Computed values

BiRuLa<sub>2</sub>O<sub>6</sub> (R3, No. 146) by SCAN (remark: doubtful: the cell's symmetry or starting geometry may have kept it from a lower structure) → density of states within about 0.2 eV of the Fermi level 0.399 states/eV per atom